Relaxed structures from a DFT study of these cases:
- cleavage on the (100) plane of PbSe (Fm-3m)
- the (100) surface of PbSe (Fm-3m); cut between atomic planes 3.09 Å apart, with Pb and Se outermost on both sides

They can include metastable forms, forms that only their symmetry keeps from distorting, and reference structures, such as a clean host or a free molecule. Many lattices were held, and may come from another functional. Learned potentials proposed many of the starting structures, and made any amorphous part.

The crystal (PbSe), relaxed in r2SCAN with the lattice free:
{"group": "Fm-3m", "cell": {"a": 6.179}, "sites": [["Pb", "4a", 0, 0, 0], ["Se", "4b", 0, 0, 0.5]]}

A slab (5 Pb and 5 Se atoms), relaxed in r2SCAN with the first 2 atoms held:
10
Lattice="4.3693 0 0 0 4.3693 0 0 0 24.9" pbc="T T F"
Pb 0 0 12.429
Se 2.185 2.185 12.429
Se 2.176 2.186 6.348
Pb 0.064 4.368 6.393
Se 0.007 0.001 9.289
Pb 2.19 2.19 9.275
Se 0.002 0.005 15.576
Pb 2.17 2.161 15.589
Se 2.21 2.211 18.518
Pb 4.299 4.302 18.47

The crystal (PbSe), relaxed in PBEsol with the lattice free:
{"group": "Fm-3m", "cell": {"a": 6.105}, "sites": [["Pb", "4a", 0, 0, 0], ["Se", "4b", 0, 0, 0.5]]}

A slab (10 Pb and 10 Se atoms), relaxed in r2SCAN with the first 4 atoms held:
20
Lattice="4.3693 -4.3693 0 4.3693 4.3693 0 0 0 24.9" pbc="T T F"
Se 2.185 -2.185 12.429
Pb 0 0 12.429
Pb 4.369 0 12.429
Se 2.185 2.185 12.429
Se 2.185 -2.185 6.347
Se 2.185 2.185 6.347
Pb 0 0 6.396
Pb 4.369 0 6.396
Pb 2.185 -2.185 9.275
Se 0 0 9.291
Se 4.369 0 9.291
Pb 2.185 2.185 9.275
Pb 2.185 -2.185 15.583
Se 0 0 15.567
Se 4.369 0 15.567
Pb 2.185 2.185 15.583
Se 2.185 -2.185 18.511
Pb 0 0 18.462
Pb 4.369 0 18.462
Se 2.185 2.185 18.511

A slab (10 Pb and 10 Se atoms), relaxed in r2SCAN with the first 4 atoms held:
20
Lattice="4.3693 -4.3693 0 4.3693 4.3693 0 0 0 24.9" pbc="T T F"
Pb 4.368 -0.002 12.429
Se 2.184 2.183 12.429
Se 6.553 2.183 12.429
Pb 4.368 4.367 12.429
Se 6.571 -2.158 6.343
Se 6.571 2.154 6.343
Pb 4.441 -0.002 6.388
Pb 8.718 -0.002 6.388
Pb 2.202 -2.183 9.268
Se 0.019 -0.002 9.282
Se 4.381 -0.002 9.283
Pb 2.202 2.179 9.268
Pb 6.535 -2.183 15.59
Se 4.355 -0.002 15.576
Se 8.718 -0.002 15.576
Pb 6.535 2.179 15.59
Se 2.166 -2.158 18.515
Pb 0.019 -0.002 18.47
Pb 4.296 -0.002 18.47
Se 2.166 2.154 18.515
